polar o-phase (Pca21) Hf0.5Zr0.5O2 (001) film with 4 layers of metal ions and vacuum on both sides, adsorbed OH⁻/H⁺ pairs at 1 per 26 Å² (anion on the positive face, cation on the negative), alternately stacked Hf and Zr planes, polar direction parallel to c; r2SCAN+rVV10 (remark: not checked against measurements); mean cation–anion bond length in cation layer 1 (numbered from the positively polarized face): 2.085 Å; mean cation–anion bond length in cation layer 2 (numbered from the positively polarized face): 2.142 Å; mean cation–anion bond length in cation layer 3 (numbered from the positively polarized face): 2.138 Å; mean cation–anion bond length in cation layer 4 (numbered from the positively polarized face): 2.100 Å
polar o-phase (Pca21) HfO2 (010) film with 4 layers of metal ions and vacuum on both sides, top and bottom surfaces each with 2 adsorbed H2O per 26 Å² cell, polar direction c; r2SCAN+rVV10 (remark: not checked against measurements); mean bond length in cation plane 1 from each surface, averaged over both sides: 2.119 Å; mean bond length in cation plane 2 from each surface, averaged over both sides: 2.133 Å
freestanding ZrO2 membrane with (001) faces and 12 cation layers, derived from the monoclinic P21/c polymorph, no adsorbates; r2SCAN+rVV10 (remark: not checked against measurements); mean bond length in cation plane 1 from each surface, averaged over both sides: 2.068 Å; mean bond length in cation plane 2 from each surface, averaged over both sides: 2.131 Å; mean bond length in cation plane 3 from each surface, averaged over both sides: 2.139 Å; mean bond length in cation plane 4 from each surface, averaged over both sides: 2.142 Å; mean bond length in cation plane 5 from each surface, averaged over both sides: 2.143 Å; mean bond length in cation plane 6 from each surface, averaged over both sides: 2.143 Å
free-standing Al2O3(100) (θ parent phase, C2/m, thickness of 6 cation layers), indexed on a 11.8 × 2.9 × 5.6 Å cell, 2×1 cell, with 1 × (O replaced by 2 F) on each face per 33 Å² cell; r2SCAN+rVV10 (remark: not checked against measurements); mean bond length in cation plane 1 from each surface, averaged over both sides: 1.795 Å; mean bond length in cation plane 2 from each surface, averaged over both sides: 1.850 Å; mean bond length in cation plane 3 from each surface, averaged over both sides: 1.850 Å
a free-standing (001) film of 8 cation layers cut from rutile (P42/mnm) SnO2, bare; r2SCAN+rVV10 (remark: not checked against measurements); mean bond length in cation plane 1 from each surface, averaged over both sides: 1.975 Å; mean bond length in cation plane 2 from each surface, averaged over both sides: 2.087 Å; mean bond length in cation plane 3 from each surface, averaged over both sides: 2.060 Å; mean bond length in cation plane 4 from each surface, averaged over both sides: 2.064 Å